Formula	Symmetry	Theory	Result
GaZnCaSr	F-43m, No. 216	DFT-HSE06	softest optical mode frequency at q = 0 (negative if unstable) 67.21 cm^-1
CdCu2SiS4	Pc, No. 7	DFT-PBEsol	mh* (harmonic average over directions) 0.550 m0; shear modulus (VRH average) 30.26 GPa; modulus of elasticity (Hill average) 80.96 GPa; Poisson's ratio (Hill) 0.338; longitudinal acoustic velocity (polycrystalline average) 5.300 km/s